First-principles data

[PBEsol] trigonal In2Ga2NAs3 (space group P3m1): density of states within about 0.2 eV of the Fermi energy = 0.165 states/eV per atom
[HSE06] tetragonal AgCuSn2 (space group P4/mmm) (remark: doubtful): density of states within about 0.2 eV of the Fermi energy = 0.294 states/eV per atom, average Fermi velocity = 10.53 10⁵ m/s
[PBEsol] hexagonal Zr3CN2 (space group P-62m): density of states within about 0.2 eV of the Fermi energy = 0.636 states/eV per atom, G_VRH = 93.31 GPa, polycrystalline Young's modulus (Hill) = 246.0 GPa, stiffness matrix element C11 = 413.2 GPa, stiffness matrix element C12 = 135.3 GPa, stiffness matrix element C13 = 85.49 GPa
[HSE06] cubic Sc3ZnN (space group Pm-3m): density of states within about 0.2 eV of the Fermi energy = 0.179 states/eV per atom, G_VRH = 94.23 GPa, polycrystalline Young's modulus (Hill) = 221.4 GPa, stiffness matrix element C11 = 233.9 GPa, stiffness matrix element C12 = 53.31 GPa, stiffness matrix element C44 = 96.96 GPa
[rMS-RPBEl] hexagonal Re3N (space group P-6m2): density of states within about 0.2 eV of the Fermi energy = 0.433 states/eV per atom, average Fermi velocity = 6.128 10⁵ m/s
[HSE06] tetragonal SrNi2As2 (space group I4/mmm), +1.5% biaxial strain parallel to (100): density of states within about 0.2 eV of the Fermi energy = 0.366 states/eV per atom, E(ε) − E(0) = 3.959 meV/atom, mean in-plane normal stress in the tension-positive convention = 2.340 GPa
[PBEsol] LuSi (space group Cmcm): density of states within about 0.2 eV of the Fermi energy = 0.455 states/eV per atom, average Fermi velocity = 5.009 10⁵ m/s, direction-averaged Drude plasma frequency = 4.164 eV, ρ0λ averaged over transport directions = 15.61 10⁻¹⁶ Ω m²
[LDA] tetragonal WPt3In2 (space group P4/mmm): density of states within about 0.2 eV of the Fermi energy = 0.589 states/eV per atom
[PBEsol] SrMg6Y (space group P4/mmm), on the lattice of CaMg6Y: density of states within about 0.2 eV of the Fermi energy = 0.838 states/eV per atom
[r²SCAN] Mg2YSi2 (space group P4/mmm), -1.6% biaxial strain in the (001) plane: density of states within about 0.2 eV of the Fermi energy = 0.326 states/eV per atom, E(ε) − E(0) = 5.691 meV/atom, mean in-plane normal stress in the tension-positive convention = -2.874 GPa
[HISS] tetragonal MnAl (space group P4/mmm), at p = 15 GPa (remark: doubtful: the cells may differ in a second way, such as a distortion that only some of them made, so their differences needn't come from the stated change): density of states within about 0.2 eV of the Fermi energy = 0.258 states/eV per atom
[PBEsol] tetragonal Sc4AuGa3 (space group P4/mmm): density of states within about 0.2 eV of the Fermi energy = 0.714 states/eV per atom, G_VRH = 32.58 GPa, polycrystalline Young's modulus (Hill) = 87.42 GPa, stiffness matrix element C11 = 155.3 GPa, stiffness matrix element C12 = 29.83 GPa, stiffness matrix element C13 = 88.13 GPa
[HSE12] orthorhombic Ca2ScO3 (space group Immm): density of states within about 0.2 eV of the Fermi energy = 0.212 states/eV per atom
[PBEsol] cubic CoAl7 (space group Fm-3m), same cell size and shape as CoPd7: density of states within about 0.2 eV of the Fermi energy = 0.512 states/eV per atom, maximum site-projected spin moment = 0.000 μ_B
[HSE06] monoclinic AgIn2NiBiSb (space group C2), at p = 2 GPa: density of states within about 0.2 eV of the Fermi energy = 0.395 states/eV per atom
[PBEsol] orthorhombic ScGe (space group Cmcm), applied [001]–[100] shear of +1.5%: density of states within about 0.2 eV of the Fermi energy = 0.502 states/eV per atom, average Fermi velocity = 4.477 10⁵ m/s, E(ε) − E(0) = 1.431 meV/atom, shear stress component = 1.654 GPa
[HSE06] ScZr2N3 (space group P-3m1), on the lattice of YZr2N3: density of states within about 0.2 eV of the Fermi energy = 0.241 states/eV per atom
[LDA] cubic Y3TiO (space group Pm-3m): density of states within about 0.2 eV of the Fermi energy = 1.240 states/eV per atom, maximum site-projected spin moment = 0.000 μ_B
[GAM] tetragonal SrCoRuGe2 (space group I-4m2): density of states within about 0.2 eV of the Fermi energy = 0.516 states/eV per atom
[N12] L21 Co2MnGa, +2% biaxial strain parallel to (111): density of states within about 0.2 eV of the Fermi energy = 0.562 states/eV per atom, average Fermi velocity = 1.812 10⁵ m/s, spin polarisation of the electronic states near the Fermi level = 72.45 %, maximum site-projected spin moment = 2.654 μ_B, E(ε) − E(0) = 11.52 meV/atom, mean in-plane normal stress in the tension-positive convention = 8.167 GPa; vs observed: unstrained Co2MnGa (L21, Fm-3m): ordered moment 3 μB (for Mn)
[LDA] tetragonal CdSc2ZrO (space group P4/mmm): density of states within about 0.2 eV of the Fermi energy = 0.492 states/eV per atom, G_VRH = 79.61 GPa, polycrystalline Young's modulus (Hill) = 198.6 GPa, stiffness matrix element C11 = 231.6 GPa, stiffness matrix element C12 = 76.67 GPa, stiffness matrix element C13 = 72.31 GPa
[LAK] tetragonal RuPtGa2 (space group P4/mmm): density of states within about 0.2 eV of the Fermi energy = 0.244 states/eV per atom
[HSE06] ScZr2Al (space group P4/mmm): density of states within about 0.2 eV of the Fermi energy = 0.705 states/eV per atom, average Fermi velocity = 3.414 10⁵ m/s
[optB86b-vdW] Y3PtNi2 (space group P4/mmm): density of states within about 0.2 eV of the Fermi energy = 0.652 states/eV per atom
[LDA] cubic ScCuPb (space group F-43m), same cell size and shape as ScAuPb: density of states within about 0.2 eV of the Fermi energy = 0.191 states/eV per atom, average Fermi velocity = 3.815 10⁵ m/s
[r2SCAN+SOC] orthorhombic Au5Ag (space group Cmmm): density of states within about 0.2 eV of the Fermi energy = 0.279 states/eV per atom
[HSE06] hexagonal Zr2NS (space group P63/mmc), same cell size and shape as Zr2CS: density of states within about 0.2 eV of the Fermi energy = 0.355 states/eV per atom
[PBEsol] Ca2RhCuGa (space group Imm2): density of states within about 0.2 eV of the Fermi energy = 0.508 states/eV per atom
[AM05] tetragonal ZrVW (space group P4/nmm), same cell size and shape as TiVW: density of states within about 0.2 eV of the Fermi energy = 1.099 states/eV per atom
[PBEsol+SOC] tetragonal RuTiAl (space group I4mm), applied [110]–[001] shear of +6.75%: density of states within about 0.2 eV of the Fermi energy = 1.018 states/eV per atom, maximum site-projected spin moment = 0.379 μ_B, maximum absolute site-resolved orbital moment m_orb = 0.003 μ_B
[PBEsol+SOC] orthorhombic Hf2Ti2CN (space group Cmmm): density of states within about 0.2 eV of the Fermi energy = 0.553 states/eV per atom
[HSE06] ScO2 (space group P-1), +1% uniaxial strain along [001]: density of states within about 0.2 eV of the Fermi energy = 0.107 states/eV per atom, E(ε) − E(0) = 0.391 meV/atom, uniaxial stress (+ tensile, − compressive) = 1.120 GPa